Calculated properties

compound  symmetry  system  method  remark  result
Co11Cu3  P-6m2  -  DFT-LDA  -  N(E) within ~0.4 eV of E_F 0.970 states/eV per atom; electron spin polarization in an energy window around E_F -49.85 %; highest spin moment of any atom 1.608 μ_B
GeCu2O4  C2/c  chromium on the germanium site (Cr_Ge), 1 out of 4  HSE03  doubtful  computed width of the largest electronic gap close to E_F 2.381 eV
HfSe2  -  chlorine on the selenium site (Cl_Se) in a sheet, 1 out of 32  DFT-LDA  -  E_vac − E_F 5.20 eV
MgHg3S3Se  R3m  (11-20) surface, 4.2 Å film  PET-MAD-S 1.6 (machine-learned potential)  -  surface energy per unit area 0.26 J/m2
WMoS2Te2  P21/m  Sc substituting for Mo, 1 in 4  r2SCAN+D3(BJ)  -  a-axis length 5.961 angstrom; unit-cell edge length b 3.390 angstrom; unit cell dimension c 14.19 angstrom; average distance from the dopant site to its 3 nearest neighbors 2.464 angstrom; atomic volume change ΔΩ/Ω_0 0.827 %
LuScS2Br2  -  neutral lutetium on the scandium site (Lu_Sc) in a sheet, 36-atom supercell, referenced to the pure elements  DFT (PBEsol)  -  energy of formation -0.31 eV
HgZn5S4Te2  R3  chlorine on the sulfur site (Cl_S) (site 1 of 2), 1 out of 8  HSE06 hybrid DFT  doubtful: it includes the strain energy of another functional's geometry  ΔE_sub 0.55 eV
GdBi  Fm-3m  (001) surface plane, 15.7 Å thick film  WC  doubtful: the average over energy may be far from the value at the Fermi level itself, and can even change the other way  N(E) within ~0.2 eV of E_F 0.261 states/eV per atom; electron spin polarization in an energy window around E_F -30.52 %
Pd3PtZn2  P4/mmm  -  HSEsol  -  N(E) within ~0.4 eV of E_F 0.342 states/eV per atom
IrCo6Pt  Pmmm  neutral Co vacancy (site 3 of 3), 32-atom cell  DFT (PBEsol)  -  average outward displacement of the defect's nearest neighbors -0.030 angstrom; largest host-atom relaxation distance 0.075 angstrom
Ge4Si5C3  P3m1  bismuth on the germanium site (Bi_Ge) (site 1 of 4), 1 out of 12  r2SCAN meta-GGA  -  N(E) within ~0.4 eV of E_F 0.106 states/eV per atom
Nb2CuAl3  P6_3/mmc  palladium on the copper site (Pd_Cu), 16.7% Pd substitution  HSE06 hybrid DFT  -  N(E) within ~0.4 eV of E_F 0.245 states/eV per atom
HfSnS2Se2  P3m1  chlorine on the selenium site (Cl_Se) (site 2 of 4), 1 out of 16  optB88-vdW  doubtful: it includes the strain energy of another functional's geometry  ΔE_sub -1.00 eV
RbLiZnO2  I-4m2  (100) surface, 3.5 Å film  r2SCAN meta-GGA  -  ionisation energy 4.11 eV
Co5Cu2  R-3m  -  BEEF-vdW  -  computed electronic band gap 0.00 eV
La2Pd7PtAl6  Pm  -  DFT (PBEsol)  -  volume 17.3 Å³ per atom
antifluorite Mg2Ge  Fm-3m  (111) surface, 3.7 Å film  DFT (PBEsol)  -  ionisation energy 3.54 eV
CoCu2  P2/m  (001) surface, 18.5 Å film  DFT (PBEsol)  -  surface energy per unit area 2.18 J/m2
RbK2P  Fm-3m  (110) surface plane, 16.8 Å thick film  r2SCAN meta-GGA  -  electron affinity χ 1.80 eV
CsLiZrF6  P312  (11-20) surface plane, 5.5 Å thick film  DFT (PBEsol)  -  electron affinity χ 1.95 eV
HfNbTi2O8  Immm  neutral vacancy on the oxygen sublattice (V_O) (next to 1 Nb and 2 Ti), 36-atom supercell, referenced to the pure elements  HSE06 hybrid DFT  doubtful: it includes the strain energy of another functional's geometry  energy of formation 5.85 eV
NbMo4Pt2Cu  P-4m2  neutral molybdenum on the niobium site (Mo_Nb), 32-atom host supercell  r2SCAN+SOC  -  N(E) within ~0.4 eV of E_F 0.708 states/eV per atom
LuPb2  I4/mmm  (100) surface plane, 9.6 Å thick film  HISS  -  E_vac − E_F 3.41 eV
ZrTi2Fe3  P4/mmm  (110) surface plane, 4.2 Å thick film  DFT (PBEsol)  -  mean nearest-neighbour distance 2.367 angstrom; slab thickness between the outermost nuclei 2.500 angstrom; minimum atomic pair distance r_min 2.319 angstrom
CoCu2Al4  Cm  (010) surface plane, 6.9 Å thick film  HSE06 hybrid DFT  doubtful: it includes the strain energy of another functional's geometry  surface energy per unit area 1.60 J/m2
YbCuBi  P6_3mc  (10-10) surface plane, 15.9 Å thick film  HSE06 hybrid DFT  doubtful: it includes the strain energy of another functional's geometry  surface energy per unit area 0.94 J/m2
FeCo2Ga  Fm-3m  niobium on the iron site (Nb_Fe), 1 out of 8  BEEF-vdW  doubtful: it includes the strain energy of another functional's geometry  ΔE_sub -0.09 eV
BaPdGa6  P4/mmm  -  r2SCAN meta-GGA  -  a-axis length 4.468 angstrom; unit cell dimension c 8.093 angstrom
Mg2SiGeO6  Cm  -  DFT (PBEsol)  -  CBM effective mass 0.38 mₑ
cubic CrN  -  palladium on the chromium site (Pd_Cr), 1 out of 16  optB86b-vdW  not the ground state; doubtful  M_tot per cell 30.67 μ_B
TaNi6Zn  P4/mmm  neutral Ta vacancy, 32-atom cell, from the pure elements  r2SCAN meta-GGA  -  energy of formation 3.77 eV
NbW2S4Te2  P1  -  r2SCAN meta-GGA  -  N(E) within ~0.4 eV of E_F 0.389 states/eV per atom